DFT results

According to SevenNet-l3i5 (machine-learned potential), trigonal C2 Hf2 N1 Ti1 (P-3m1) has a Hill-averaged shear modulus GH of 148.9 GPa, a VRH Young's modulus of 369.0 GPa, a c11 of 427.8 GPa, a c12 of 142.0 GPa, a c13 of 138.1 GPa and a c33 of 432.1 GPa.
According to PET-OMAD-S (machine-learned potential), columbium has a Hill-averaged shear modulus GH of 22.19 GPa, a VRH Young's modulus of 63.40 GPa, a c11 of 196.3 GPa, a c12 of 123.0 GPa, a c44 of 15.66 GPa and a maximum zone-centre vibrational frequency of the computational cell of 216.8 cm⁻¹. In experiments on Nb (Im-3m), the shear modulus is 37.7 GPa, the Young's modulus is 103 GPa, the C11 is 246 GPa (single crystal, 298 K, adiabatic), the C12 is 134 GPa (single crystal, 298 K, adiabatic) and the C44 is 28.7 GPa (bcc, single crystal, adiabatic).
At the PET-OMat-S (machine-learned potential) level, tetragonal Nb-Al compound Nb3Al5 (P4/mmm) shows a Hill-averaged shear modulus GH of 59.78 GPa, a VRH Young's modulus of 156.5 GPa, a c11 of 181.4 GPa, a c12 of 148.5 GPa, a c13 of 92.13 GPa and a c33 of 201.6 GPa.
At the PBEsol level, α-alane (aluminum trihydride) shows a Hill-averaged shear modulus GH of 49.21 GPa, a VRH Young's modulus of 104.8 GPa, a c11 of 91.81 GPa, a c12 of -8.12 GPa and a c13 of 20.52 GPa.